With r²SCAN (VASP), we obtain for aluminum occupying the carbon site at a single Shockley fault with (3,1) stacking on the (0001) plane of carborundum (space group P63mc, hexagonal) (4H, Zhdanov sequence towards the Si face, q = -1) a Bader charge of Al at the site nearest the fault plane of 1.9 e, a distance from Al on the site closest to the fault plane to its nearest Si neighbor of 2.176 angstrom, an off-center displacement of Al at the site closest to the fault plane of 0.03 angstrom, a Bader charge on Al in the bulk-like region far from the fault of 1.9 e, a shortest Al–Si bond length far from the fault of 2.174 angstrom and a distance of the Al atom from its ideal site in the bulk-like region far from the fault of 0.01 angstrom. With r²SCAN on r²SCAN+rVV10 geometries, we obtain for a surface Al atom (bonded to 6 Al, and to Cl of the adsorbate; 0.3 Å above the adsorbate-free surface's top heavy atom) beside the adsorbed product of the step MoO2Cl2 → MoO2Cl* + Cl* on bare Al(111) surface (surface concentration Γ = 0.91 nm⁻²) (remark: not fully relaxed in its magnetic state; the product may have lower forms) a ground-state Bader charge of Al of 0.77 e and a net Bader charge of the core-ionized aluminum atom, core-hole charge included of -0.41 e. With r²SCAN on r²SCAN+rVV10 geometries, we obtain for an Al atom (bonded to 3 Cl, and to 3 O of the surface) of intact adsorbed AlCl3 on hydroxylated MgO(111), with 13.1 bridging OH per nm² (coverage 1.09 per nm²) a ground-state Bader charge of Al of 2.46 e, a net Bader charge of the core-ionized aluminum atom, core-hole charge included of 2.67 e and a Bader electrons gained by the adsorbate upon core-hole creation (overestimates the charge transfer) of 0.30. With r²SCAN+rVV10, we obtain for one Al atom on free-standing monolayer 1H-MoS2 with two neighbouring empty S columns (where it lands) a net atomic charge of Al from Bader analysis of 0.74 e, a site-projected moment of Al (Hirshfeld scheme) of 0.03 Bohr magnetons, a M_tot of 1 Bohr magnetons, a shortest aluminum–sulfur distance of 2.64 angstrom and a shortest aluminum–molybdenum distance of 2.96 angstrom. With r²SCAN, we obtain for the Br_O defect in sapphire (aluminium oxide) (in the q = +1 charge state) a mean Bader charge per atom for 2 Al atoms lying 2.2 Å from the defect center of 2.48 e, a mean Bader charge per atom for 2 Al atoms lying 2.3 Å from the defect center of 2.49 e, a mean Bader charge per atom for 6 O atoms lying 2.7 Å from the defect center of -1.67 e, a mean Bader charge per atom for 4 O atoms lying 2.8 Å from the defect center of -1.67 e, an atoms-in-molecules (AIM) charge of one oxygen atom 2.9 Å from the defect's center of -1.67 e and a mean Bader charge per atom for 2 O atoms lying 3.9 Å from the defect center of -1.67 e. Calculations on Al on Ta's site in amorphous Ta75Si25 (mean over sites) with r²SCAN (remark: a learned potential made the glass) yield a net atomic charge of Al from Bader analysis of 0.96 e, a volume assigned to aluminum by Bader partitioning of the charge density of 10.0 Å^3, an atomic magnetic moment of Al of 0.0 Bohr magnetons and a nearest-neighbor distance of Al of 2.49 angstrom. With r²SCAN on r²SCAN+rVV10 geometries, we obtain for a surface Al atom (bonded to 6 Ru and 4 Al, and to Cl of the adsorbate; 0.1 Å below the adsorbate-free surface's top heavy atom) beside reacted TaCl5 (split into Cl4Ta (on Al and Ru) and Cl (on Al and Ru)) on pristine RuAl(110) (surface concentration Γ = 1.00 nm⁻²) (remark: other products may be lower) a ground-state Bader charge of Al of 1.91 e and a net Bader charge of the core-ionized aluminum atom, core-hole charge included of 0.60 e. Calculations on an extra Al atom in amorphous LaAlO3 (charge +3, mean over cells) with r²SCAN (remark: a learned potential made the glass) yield a Bader charge of Al at the migration saddle point of 2.55 e, a net spin moment at the migration saddle point of 0 Bohr magnetons, a closest-atom distance from Al in the transition-state configuration for migration of 1.75 angstrom and a glass strain energy at the top of the migration barrier of 9.13 eV. With r²SCAN, we obtain for the Al_W defect in wolfram (space group Im-3m, cubic) a q_Bader(Al) of 1.59 e, an Al magnetic moment of 0.0 Bohr magnetons, a relaxation volume of -1.3 Å^3 and a closest Al-W contact of 2.77 angstrom. Calculations on an added Al atom (bonded to 1 O at 1.86 Å and 5 N at 2.02 to 2.10 Å; in the electrode's outer plane against the amorphous HfO2) at Al on Ti's site (in the electrode's outer plane against the amorphous HfO2) in a stack of amorphous HfO2 and amorphous SiO2 between TiN(001) electrodes with 1.7 more O per nm² with r²SCAN (remark: one small model of the interface) yield a ground-state Bader charge of Al of 2.55 e. With r²SCAN, we obtain for Al_Ge–H_i in diamond-cubic germanium (at the measured lattice, charge 0, atom: Al with 1 H at 1.69 Å and 3 Ge at 2.41 to 2.43 Å, part of the defect) a ground-state Bader charge of Al of 1.87 e. Calculations on an extra Al atom in amorphous Zr2Al2O7 (charge +3, mean over cells) with r²SCAN (remark: a learned potential made the glass) yield a Bader charge of Al at the migration saddle point of 2.57 e, a net spin moment at the migration saddle point of 0 Bohr magnetons, a closest-atom distance from Al in the transition-state configuration for migration of 1.72 angstrom and a glass strain energy at the top of the migration barrier of 7.66 eV.